Computed values

We ran hybrid DFT (HSE06) on the (111) surface of CsCN₇ in No. 19 (outermost layer N (out of CsN₂), subsurface N (out of CN₂), N, a half layer of N, N, a half layer of N and N, from the bulk band edges) and found that its ionization energy is 6.73 eV.
We ran hybrid DFT (HSE06) on the (20-1) surface of C₁₂H₈FeN₁₀ in No. 12 (outermost layer H, subsurface H (out of NH), C, C (out of CH), H, a half layer of C, C, H (out of CH), N, N, N (out of NH), 2 C, 2 N and Fe, from the bulk band edges) and found that its ionization energy is 3.98 eV.
We ran DFT (r2SCAN) on the (11-20) surface of SnCuEr₃S₇ in No. 173 (outermost layer a half layer of Cu₂Sn₂S₂, subsurface ErS₂, from the bulk band edges) (remark: 4f levels left out) and found that its ionization energy is 6.00 eV.
When a sulfur antisite on the selenium site in ordered GeSe₀.₇₅S₀.₂₅ in No. 2 (2i site, fractional coordinates 0.3, 0.81, 0.85, growth regime where this defect forms most readily) is calculated with r²SCAN+rVV10 with HSE06 band edges, the formation energy with Fermi level in mid gap is 0.00 eV.
When a dilute As solute in MgNi3B2 in P6422 is calculated with DFT (r2SCAN) (remark: it replaces B; with a chemical potential of -0.82 eV for the replaced atom), the heat of solution from its element is 0.98 eV.
We ran r²SCAN with HSE06 band edges on Cl on O's site in γ-TeO2 in P212121 (site 4a at 0.17 0.25 0.22) and found that its transition level above valence band (+1/0) is 2.86 eV, its transition level below conduction band (+1/0) is 1.38 eV, its transition level above valence band (0/-1) is 3.04 eV and its transition level below conduction band (0/-1) is 1.21 eV.
When F on Te's site in Ga2Te3 in Cc (site 4a at 0.13 0.42 0.36) is calculated with r²SCAN+rVV10 with HSE06 band edges, the transition level above valence band (+1/-1) is 0.57 eV and the transition level below conduction band (+1/-1) is 0.78 eV.
When the (110) surface of Fe₃Tl₂S₄ in No. 72 (outermost layer Tl, subsurface 2 S, from the bulk band edges) is calculated with DFT (r2SCAN), the ionization energy is 4.26 eV.
We ran DD-RSH-CAM on an oxygen vacancy in minrecordite (CaZnC₂O₆) and found that its transition level above valence band (+2/+1) is 4.12 eV, its transition level below conduction band (+2/+1) is 4.85 eV, its transition level above valence band (+1/0) is 4.32 eV, its transition level below conduction band (+1/0) is 4.65 eV, its transition level above valence band (0/-1) is 7.11 eV and its transition level below conduction band (0/-1) is 1.85 eV.
When a sulfur-for-oxygen substitution complexed with interstitial nitrogen in monoclinic HfO₂ is calculated with DFT (r2SCAN) (remark: S_O–N_i(+1) can rearrange into a lower defect; S_O–N_i can rearrange into a lower defect; a level of S_O–N_i may be missing), the metastable transition level above valence band (+2/+1) is 0.93 eV.
We ran DFT (r2SCAN) on the (10-10) surface of FeMnGe in No. 164 (outermost layer a half layer of Mn, subsurface FeGe) and found that its surface energy is 1.58 J/m².
When the tellurium self-interstitial in ordered Cd₀.₅Zn₀.₅Te in No. 8 is calculated with r²SCAN+rVV10 with HSE06 band edges, the transition level above valence band (+1/0) is 0.35 eV and the transition level below conduction band (+1/0) is 1.49 eV.
When the (001) surface of green phase CuY₂BaO₅ (outermost layer Ba, subsurface O) is calculated with DFT (r2SCAN), the surface energy is 1.22 J/m².
We ran r²SCAN with HSE06 band edges on a carbon-for-phosphorus substitution in ordered In₀.₇₅Ga₀.₂₅P in No. 215 (in the growth environment that most promotes this defect) and found that its formation energy with Fermi level at valence band top (charge 0) is 2.96 eV and its formation energy with Fermi level at valence band top (charge -1) is 3.02 eV.
When a chromium-for-zirconium substitution in Ti₃ZrPb₄O₁₂ in No. 107 is calculated with r²SCAN with HSE06 band edges, the unpaired electrons (charge +2) is 0.00, the unpaired electrons (charge +1) is 1, the unpaired electrons (charge 0) is 2 and the unpaired electrons (charge -1) is 3.
We ran DFT (r2SCAN) on the (100) surface of ordered Mg₀.₅Zn₀.₅O in No. 26 (outermost layer MgO, subsurface ZnO, from the bulk band edges) and found that its electron affinity is 2.75 eV.